Computed values

- Zr3SnO8 (space group I-42m): MACE-MPA-0+D3(BJ) (machine-learned potential) (remark: doubtful: the cell and its end members may not have kept one structure) formation energy referenced to the P42/nmc phases of ZrO2 and SnO2 -8.457 meV per atom
- ZrSnO4 (space group I4_1/a): r²SCAN (remark: doubtful: the cell and its end members may not have kept one structure) formation energy referenced to the P42/nmc phases of ZrO2 and SnO2 -20.60 meV per atom